{"compound": "interstitially incorporated O2 molecule in amorphous indium-zinc oxide (In:Zn molar ratio of 1:1)", "system": "at a site beside a void where it rests at charge 0 as a triplet O2 molecule, with O bonded to no metal, and O bonded to no metal", "method": "r2SCAN meta-GGA", "remark": "a learned potential made the glass; not checked against measurements, and a related check on crystals missed; one site in one model; in a larger cell the conduction band may take its electrons", "effective correlation energy U [eV]": 0.37}
{"compound": "O2 molecule at an interstitial site in amorphous InGaZnO with an In:Ga:Zn ratio of 1:1:4", "system": "at a site beside a void where it rests at charge 0 as a triplet O2 molecule, with O bonded to Zn at 2.41 Å, and O bonded to Zn at 2.22 Å, Fermi level at the conduction band minimum, against O2 gas", "method": "r2SCAN meta-GGA", "remark": "a learned potential made the glass; not checked against measurements, and a related check on crystals missed; without dispersion; one site in one model", "formation energy (charge 0) [eV]": 0.23, "formation energy (charge -1) [eV]": -0.29, "formation energy (charge -2) [eV]": -0.08}
{"compound": "polar Pca2₁ phase of Hf0.5Zr0.5O2 with 6.25 cat.% Sr and compensating vacancies on 3.12% of O sites", "system": "(111) film at -2% biaxial strain, one quasi-random Hf15Zr15Sr2O62 cell", "method": "r2SCAN+rVV10", "mean Born effective charge of Sr [e]": 2.64, "mean Born effective charge of Hf [e]": 5.21, "mean Born effective charge of Zr [e]": 5.26, "mean Born effective charge of O [e]": -2.62}
{"compound": "pristine Cu(111)", "system": "reaction Hf(NMe2)4 → C8H23HfN4* + H* (by C-H scission; Hf(NMe2)4 = tetrakis(dimethylamido)hafnium) at a full inhibitor layer of diethyl sulfide (bound by Et2S → C4H9S* + ½ H2; 2.7 per nm²), less one molecule per cell,, 1.48 nm² cell, gas at 10 Pa", "method": "transition-state theory on r2SCAN+rVV10", "remark": "not checked against measurements; assumes that the H is carried off; with estimated vibrations", "log10 of the net rate per site in s⁻¹, ignoring competing reactions (150 °C)": -6.9, "log10 of the net rate per site in s⁻¹, ignoring competing reactions (250 °C)": -6.6, "log10 of the net rate per site in s⁻¹, ignoring competing reactions (350 °C)": -6.4}
{"compound": "zinc blende ZnSe", "space_group": "F-43m", "system": "point defect Ge_Zn", "method": "r2SCAN meta-GGA", "Bader charge of the Ge atom (defect charge +2) [e]": 1.07, "Bader charge of the Ge atom (defect charge +1) [e]": 0.84, "Bader charge of the Ge atom (defect charge 0) [e]": 0.73}
{"compound": "Fe–Cu pair (neutral atoms, isolated)", "system": "lowest electronic state found", "method": "scalar-relativistic r2SCAN", "energy of the next electron configuration found above the lowest (1.3 Å apart) [eV]": 0.05, "energy of the next electron configuration found above the lowest (1.4 Å apart) [eV]": 0.16, "energy of the next electron configuration found above the lowest (1.5 Å apart) [eV]": 0.16, "energy of the next electron configuration found above the lowest (1.6 Å apart) [eV]": 0.15, "energy of the next electron configuration found above the lowest (1.8 Å apart) [eV]": 0.13, "energy of the next electron configuration found above the lowest (2 Å apart) [eV]": 0.13}
{"compound": "amorphous InGaZnO4 of low density (4.75 g/cm³)", "system": "In atom (bonded to 5 O at 2.08 to 2.31 Å), defect-free, quenched sample 4", "method": "r2SCAN with semicore states", "remark": "such values missed their lab check, which had only other elements; a learned potential made the glass", "quadrupole coupling C_Q of ¹¹⁵In [MHz]": 321}
{"compound": "reaction MoO2Cl2* + Si* → MoO2Cl* + SiCl* on Mo/Si-terminated tetragonal MoSi2(110)", "method": "rev-vdW-DF2", "remark": "this method missed its lab check", "activation barrier from the separately adsorbed reactants [eV]": 0.91}
{"compound": "one Hf atom on free-standing pristine monolayer 1H-MoS2", "method": "RPBE on r2SCAN+rVV10 geometries", "remark": "the same calculation in r2SCAN+rVV10 missed its lab check", "energy relative to the free atom (at the transition state for passing through) [eV]": 0.81}
{"compound": "the reaction CH2CCCHCHCH* + O* → CH2CCCHCHC* + OH* on Rh(211)", "method": "r2SCAN+rVV10//rev-vdW-DF2", "remark": "the same calculation in rev-vdW-DF2 missed its lab check; the slab's lower magnetic state isn't used", "activation barrier from the separately adsorbed reactants [eV]": 1.17}
{"compound": "bare Ru(0001)", "system": "reaction Ru(chd)(CO)3 → Ru(chd)(CO)2* + CO* (Ru(chd)(CO)3 = tricarbonyl(1,3-cyclohexadiene)ruthenium) at a full inhibitor layer of (dimethylamino)trimethylsilane (bound by SiMe3(NMe2) → SiC5H14N* + ½ H2; 1.9 per nm²), less one molecule per cell,, 1.57 nm² cell", "method": "r2SCAN+rVV10", "remark": "not checked against measurements; the inhibitors move aside, over an unknown barrier", "transition-state energy (relative to the separated reactants) [eV]": -3.94, "activation barrier (from the adsorbed state) [eV]": 0.08, "shift of the transition-state energy by the inhibitor (inhibited less uninhibited surface, each at its best site) [eV]": 0.12, "reaction energy (from the separated reactants to the adsorbed products) [eV]": -4.56}
{"compound": "dissociation of adsorbed AlBrCl2 into adsorbed AlCl2 and an adsorbed Br atom on Al-terminated γ-TiAl(110)", "method": "optB88-vdW//rev-vdW-DF2", "remark": "this method puts whole depositions too far uphill", "reaction energy (each species adsorbed separately) [eV]": 0.12}
{"compound": "Si0.5Ge0.5(100)-(2×1), with one H on each dimer atom", "system": "etch step (*Ge)2(*SiH)GeH + CF3(g) → (*Ge)2(*SiH)Ge• + CHF3(g) (CF3• taking H), 1.22 nm² cell", "method": "RPBE//r2SCAN+rVV10", "remark": "r2SCAN+rVV10 missed its lab check on barriers; no saddle was found; one random arrangement of the alloy; semilocal DFT tends to lower or remove radicals' barriers; the barrier from the intact adsorbed state is unknown", "overall barrier (largest rise from any state to a later one, desorption included) [eV]": 0.00}
{"compound": "α-cristobalite SiO2(101) with a single-silanol density of 4.9 nm⁻²", "system": "band of the Si-O stretch of OH bonded to Si (mixed with the bend of OH bonded to Si; motion of the slab's own bonds; 4 modes per cell) at the reacting site before the step O-H* + Ru(EtCp)(dmpd) → O-Ru(EtCp)* + Hdmpd (dmpd = 2,4-dimethylpentadienyl), 1.6 nm² cell", "method": "r2SCAN+rVV10", "remark": "not checked against measurements", "infrared intensity (per cell, field normal to the surface) [km/mol]": 370}
{"compound": "ordered In0.75Al0.25As", "space_group": "P-43m", "system": "point defect Si_In, an ordered alloy, in the growth that favours it most, with chemical potentials relative to the elements of -0.14 eV for Si and -0.64 eV for In", "method": "r2SCAN+rVV10 with HSE06 band edges", "remark": "not checked against measurements", "formation energy with Fermi level at valence band top (charge +1) [eV]": -0.34, "formation energy with Fermi level in mid gap [eV]": 0.18}
{"compound": "dissociative electron ionisation of isolated FeCl(CO)3 (products: FeCl(CO)2, CO⁺, 2 e⁻)", "method": "PBE0-D3(BJ)//ωB97X-D3(BJ)", "remark": "not checked against measurements; a ground state's spin is unsure", "thermochemical threshold energy at 0 K [eV]": 14.71}
{"compound": "scission of the Si-N bond of Si(OH)3-NH2 (a Si3N4 model cluster) by HF2⁻ in aqueous solution", "system": "3 further explicit waters, etchant at 1 mol/L, associative path", "method": "DLPNO-CCSD(T)/CBS//B3LYP-D4 plus ωB97M-V/SMD solvation", "remark": "this method missed its lab check; the change with temperature is unreliable; ωB97M-V's Si-N barriers are far below those from measured etch rates", "log10 of the Eyring rate per bond in s⁻¹ (80 °C, 1 mol/L of etchant)": 5.4}
{"compound": "surface decomposition of SiFI3* to SiFI2* + I* on the Si termination of tetragonal-phase WSi2(112)", "method": "rev-vdW-DF2", "remark": "the saddle is mainly another motion than the bond's breaking", "Si-I distance in the transition state (breaking bond) [Å]": 2.51, "magnitude of the transition state's imaginary frequency (rigid slab) [cm-1]": 82, "net Bader charge on the adsorbate in the transition state [e]": -0.14, "zero-point correction to the forward barrier [eV]": -0.01}
{"compound": "diamond cubic Si", "space_group": "Fd-3m", "system": "Y on Si's site, charge 0, spin 1/2, about C1 symmetry, nucleus: Si with 4 Si at 2.35 to 2.36 Å, 5.33 Å from the atom with the most spin", "method": "r2SCAN on HSE06 geometries", "remark": "sensitive to the k-mesh", "net spin on the atom (in its Voronoi cell) [electrons]": 0.026}
{"compound": "rutile TiO2 with 1 Be_Ti and 1 V_O per 12-f.u. cell", "system": "lowest arrangement found, stress-free, space group P1, the ideal rutile cell's axes a ≤ b, single domain at 0 K and fixed strain", "method": "DFT-LDA", "remark": "the same calculation in r2SCAN+rVV10 missed its lab check; the cell is polar, so this may be a frozen ferroelectric's response; undoped rutile TiO2 comes out much too soft", "permittivity between fields of ±1 MV/cm (along c)": 139, "polarization induced by 1 MV/cm (along c, in the stiffer sense) [μC/cm²]": 11.26, "energy density stored at 1 MV/cm (along c, in the stiffer sense) [J/cm³]": 5.20, "polarization induced by 1 MV/cm (along c, in the softer sense) [μC/cm²]": 13.25, "energy density stored at 1 MV/cm (along c, in the softer sense) [J/cm³]": 6.37}
{"compound": "elementary step NH2CH2CH2N* → NHCH2CH2N* + H* at the Al/Ni-terminated (110) surface of NiAl", "method": "harmonic transition-state theory on optB88-vdW//rev-vdW-DF2", "remark": "the same calculation in rev-vdW-DF2 missed its lab check on barriers", "log10 of the forward rate constant in s⁻¹ (200 °C)": 4.1, "log10 of the forward rate constant in s⁻¹ (300 °C)": 5.7, "log10 of the forward rate constant in s⁻¹ (400 °C)": 6.8, "log10 of the backward rate constant in s⁻¹ (300 °C, per site at unit coverages)": 5.1}
{"compound": "wurtzite-type AlN with calcium substituted on 8.33% and hafnium on 8.33% of the cation sites", "system": "(0001) film at -3% biaxial strain, one quasi-random Al40Ca4Hf4N48 cell, single domain", "method": "r2SCAN meta-GGA", "remark": "the same calculation in r2SCAN+rVV10 missed its lab check", "piezoelectric constant d33,f of a clamped film (along its normal) [pm/V]": 2.78}
{"compound": "freestanding (001)-oriented HfO2 thin film 6 cation layers thick, cut from the ferroelectric orthorhombic Pca2_1 phase", "system": "polar axis c, at +3% biaxial strain, with 1 × (OH⁻ added on the positive face and H⁺ added on the negative face) per 28 Å² cell", "method": "r2SCAN+rVV10", "remark": "not checked against measurements", "in-plane stress along the cell's 5.17 Å edge (of the equally strained bulk crystal, positive if tensile) [GPa]": 13.54, "in-plane stress perpendicular to the cell's 5.17 Å edge (of the equally strained bulk crystal, positive if tensile) [GPa]": 11.88, "in-plane shear stress magnitude along the cell's 5.17 Å edge (of the equally strained bulk crystal) [GPa]": 0.01, "surface stress along the cell's 5.17 Å edge (positive if tensile) [N/m]": 0.80, "surface stress perpendicular to the cell's 5.17 Å edge (positive if tensile) [N/m]": -0.29, "magnitude of the shear surface stress along the cell's 5.17 Å edge [N/m]": 2.64}
{"compound": "MoO2Br2 + SiH2Cl2 → MoO(SiH2ClO)Br2Cl (addition, gas phase)", "method": "CCSD(T)//ωB97X-D3(BJ)", "remark": "not checked against measurements", "reaction enthalpy at 298 K [kJ/mol]": -6.0}